amorphous gallium-zinc oxide (2:1 Ga:Zn), Ga atom (neighbours O at 1.83, 1.87 and 1.89 Å; nearest metal Zn at 2.75 Å; 1.82 Å from the defect) with the most spin in its sphere at an O vacancy (charge +1; the missing O was bonded to 2 Ga and 1 Zn; nearest metals Ga at 1.8 Å, Zn at 1.9 Å, Ga at 2.2 Å, Ga at 2.7 Å and Zn at 3.3 Å)
functional: HSE06 on r2SCAN geometries
remark: not checked against measurements; a learned potential made the glass; this method's Ga and In couplings were 30 to 70% too small in two measured radicals; the isotropic part lacks core polarization; this form is never the stable one in HSE06
Ga-69 isotropic HFCC: 2250 MHz
smallest-magnitude ⁶⁹Ga A-tensor principal value: 2168 MHz
intermediate-magnitude principal value of the ⁶⁹Ga hyperfine tensor: 2172 MHz
largest-magnitude principal value of the ⁶⁹Ga hyperfine tensor: 2409 MHz

amorphous InGaZnO4 (a-InGaZnO4), Ga atom (neighbours O at 1.85, 1.85 and 1.88 Å; nearest metal Ga at 2.78 Å; 1.86 Å from the defect) with the most spin in its sphere at an O vacancy holding one H (charge 0; as H on metal; the missing O was bonded to 1 Ga and 2 Zn; nearest metals Zn at 1.8 Å, Ga at 1.9 Å, Zn at 2.0 Å, Zn at 2.7 Å and Zn at 3.3 Å)
functional: HSE06 on r2SCAN geometries
remark: not checked against measurements; a learned potential made the glass; it may ionize in a larger cell; this method's Ga and In couplings were 30 to 70% too small in two measured radicals; the isotropic part lacks core polarization; this form is never the stable one in HSE06
Ga-69 isotropic HFCC: 2549 MHz
smallest-magnitude ⁶⁹Ga A-tensor principal value: 2470 MHz
intermediate-magnitude principal value of the ⁶⁹Ga hyperfine tensor: 2471 MHz
largest-magnitude principal value of the ⁶⁹Ga hyperfine tensor: 2707 MHz

amorphous gallium-zinc oxide (1:2 Ga:Zn), Ga atom (neighbours O at 1.86, 1.88 and 1.95 Å; nearest metal Zn at 2.93 Å; 1.71 Å from the defect) with the most spin in its sphere at an O vacancy with one H 2.1 Å away (charge 0; as H on metal; the missing O was bonded to 1 Ga and 3 Zn; the metals nearest to the vacant site are Ga at 1.7 Å, Zn at 2.1 Å, Zn at 2.4 Å, Zn at 2.4 Å and Zn at 3.3 Å)
functional: LAK on r2SCAN geometries
remark: not checked against measurements; a learned potential made the glass; it may ionize in a larger cell; the isotropic part lacks core polarization; this form is never the stable one in HSE06
Ga-69 isotropic HFCC: 2978 MHz
smallest-magnitude ⁶⁹Ga A-tensor principal value: 2910 MHz
intermediate-magnitude principal value of the ⁶⁹Ga hyperfine tensor: 2913 MHz
largest-magnitude principal value of the ⁶⁹Ga hyperfine tensor: 3110 MHz

amorphous indium-gallium oxide (1:2 In:Ga), metal with the most spin at an O vacancy holding one H (charge 0; with one electron trapped on metals)
functional: LAK on r2SCAN geometries
remark: not checked against measurements; a learned potential made the glass; the isotropic part lacks core polarization; such forms are almost never the stable ones; some sites may ionize in a larger cell; some sites have a separate and much higher structure than the next lower charge's
mean signed A_iso of ⁶⁹Ga over 14 sites where that is Ga: 2565 MHz
minimum ⁶⁹Ga A_iso over 14 sites where that is Ga: 1434 MHz
most positive signed A_iso of ⁶⁹Ga among 14 sites where that is Ga: 3986 MHz
1σ dispersion of A_iso(⁶⁹Ga) among 14 sites where that is Ga: 851 MHz

amorphous indium-gallium oxide (1:1 In:Ga), Ga atom (neighbours O at 1.86, 1.90, 1.99 and 2.11 Å; nearest metal Ga at 2.92 Å; 1.92 Å from the defect) with the most spin in its sphere at an O vacancy with one H 3.1 Å away (charge 0; as H on metal; the missing O was bonded to 1 In and 2 Ga; the metals nearest to the vacant site are Ga at 1.9 Å, Ga at 2.2 Å, In at 2.2 Å, Ga at 2.6 Å and Ga at 3.5 Å)
functional: HSE06 on r2SCAN geometries
remark: not checked against measurements; a learned potential made the glass; it may ionize in a larger cell; this method's Ga and In couplings were 30 to 70% too small in two measured radicals; the isotropic part lacks core polarization; this form is never the stable one in HSE06
Ga-69 isotropic HFCC: 1904 MHz
smallest-magnitude ⁶⁹Ga A-tensor principal value: 1846 MHz
intermediate-magnitude principal value of the ⁶⁹Ga hyperfine tensor: 1849 MHz
largest-magnitude principal value of the ⁶⁹Ga hyperfine tensor: 2017 MHz

amorphous gallium-zinc oxide (1:5 Ga:Zn), Ga atom (neighbours O at 1.85, 1.86 and 1.88 Å; nearest metal Zn at 2.89 Å; 1.75 Å from the defect) with the most spin in its sphere at an O vacancy with one H 2.4 Å away (charge 0; as H on metal; the missing O was bonded to 1 Ga and 3 Zn; the metals nearest to the vacant site are Ga at 1.7 Å, Zn at 2.1 Å, Zn at 2.1 Å, Zn at 2.5 Å and Ga at 3.2 Å)
functional: r²SCAN
remark: not checked against measurements; a learned potential made the glass; this method's Ga and In couplings were 30 to 70% too small in two measured radicals; the isotropic part lacks core polarization; this form is never the stable one in HSE06
Ga-69 isotropic HFCC: 2161 MHz
smallest-magnitude ⁶⁹Ga A-tensor principal value: 2087 MHz
intermediate-magnitude principal value of the ⁶⁹Ga hyperfine tensor: 2089 MHz
largest-magnitude principal value of the ⁶⁹Ga hyperfine tensor: 2308 MHz

amorphous In-Ga-Zn oxide (In:Ga:Zn = 2:1:2), Ga atom (neighbours O at 1.84, 1.90, 1.93 and 1.98 Å; H at 1.89 Å; nearest metal Zn at 2.89 Å; 1.89 Å from the defect) at an O vacancy holding one H (charge 0; as H on metal; the missing O was bonded to 2 In and 1 Ga; nearest metals Ga at 1.6 Å, In at 1.7 Å, Ga at 3.3 Å, In at 3.4 Å and Zn at 3.5 Å)
functional: LAK on r2SCAN geometries
remark: not checked against measurements; a learned potential made the glass; it may ionize in a larger cell; the isotropic part lacks core polarization; this form is never the stable one in HSE06
Ga-69 isotropic HFCC: 40.6 MHz
smallest-magnitude ⁶⁹Ga A-tensor principal value: 33.9 MHz
intermediate-magnitude principal value of the ⁶⁹Ga hyperfine tensor: 35.1 MHz
largest-magnitude principal value of the ⁶⁹Ga hyperfine tensor: 52.8 MHz

amorphous gallium-zinc oxide (1:1 Ga:Zn), Ga atom (neighbours O at 1.86, 1.88 and 1.92 Å; nearest metal Zn at 2.77 Å; 1.89 Å from the defect) with the most spin in its sphere at an O vacancy holding one H (charge 0; as H on metal; the missing O was bonded to 1 Ga and 2 Zn; nearest metals Zn at 1.6 Å, Ga at 1.9 Å, Zn at 1.9 Å, Ga at 3.3 Å and Ga at 3.4 Å)
functional: LAK on r2SCAN geometries
remark: not checked against measurements; a learned potential made the glass; the isotropic part lacks core polarization; this form is never the stable one in HSE06
Ga-69 isotropic HFCC: 3331 MHz
smallest-magnitude ⁶⁹Ga A-tensor principal value: 3254 MHz
intermediate-magnitude principal value of the ⁶⁹Ga hyperfine tensor: 3255 MHz
largest-magnitude principal value of the ⁶⁹Ga hyperfine tensor: 3484 MHz

amorphous In-Ga-Zn-O (In:Ga:Zn = 1:4:1), Ga atom (neighbours O at 1.83, 1.83, 1.86 and 1.87 Å; nearest metal In at 2.97 Å; 3.98 Å from the defect) at an O vacancy holding one H (charge 0; as H on metal; the missing O was bonded to 1 In and 2 Ga; nearest metals Ga at 1.7 Å, In at 2.2 Å, Ga at 2.9 Å, Ga at 3.2 Å and Ga at 3.6 Å)
functional: HSE06 on r2SCAN geometries
remark: not checked against measurements; a learned potential made the glass; it may ionize in a larger cell; this method's Ga and In couplings were 30 to 70% too small in two measured radicals; the isotropic part lacks core polarization; this form is never the stable one in HSE06
Ga-69 isotropic HFCC: 116 MHz
smallest-magnitude ⁶⁹Ga A-tensor principal value: 113 MHz
intermediate-magnitude principal value of the ⁶⁹Ga hyperfine tensor: 113 MHz
largest-magnitude principal value of the ⁶⁹Ga hyperfine tensor: 122 MHz

amorphous In-Ga oxide (In:Ga = 1:5), Ga atom (neighbours O at 1.82, 1.85, 1.91 and 2.04 Å; nearest metal Ga at 2.98 Å; 4.96 Å from the defect) at an O vacancy holding one H (charge 0; as H on metal; the missing O was bonded to 3 Ga; nearest metals Ga at 1.9 Å, Ga at 1.9 Å, Ga at 2.5 Å, Ga at 3.3 Å and Ga at 3.5 Å)
functional: LAK on r2SCAN geometries
remark: not checked against measurements; a learned potential made the glass; the isotropic part lacks core polarization; this form is never the stable one in HSE06
Ga-69 isotropic HFCC: 210 MHz
smallest-magnitude ⁶⁹Ga A-tensor principal value: 185 MHz
intermediate-magnitude principal value of the ⁶⁹Ga hyperfine tensor: 187 MHz
largest-magnitude principal value of the ⁶⁹Ga hyperfine tensor: 258 MHz

amorphous gallium-zinc oxide (5:1 Ga:Zn), Ga atom (neighbours O at 1.87, 1.88 and 1.90 Å; nearest metal Ga at 2.86 Å; 1.7 Å from the defect) with the most spin in its sphere at an O vacancy with one H 2.9 Å away (charge 0; as H on metal; the missing O was bonded to 3 Ga; the metals nearest to the vacant site are Ga at 1.7 Å, Ga at 1.8 Å, Ga at 2.2 Å, Ga at 3.4 Å and Ga at 3.4 Å)
functional: HSE06 on r2SCAN geometries
remark: not checked against measurements; a learned potential made the glass; this method's Ga and In couplings were 30 to 70% too small in two measured radicals; the isotropic part lacks core polarization; this form is never the stable one in HSE06
Ga-69 isotropic HFCC: 2379 MHz
smallest-magnitude ⁶⁹Ga A-tensor principal value: 2306 MHz
intermediate-magnitude principal value of the ⁶⁹Ga hyperfine tensor: 2308 MHz
largest-magnitude principal value of the ⁶⁹Ga hyperfine tensor: 2522 MHz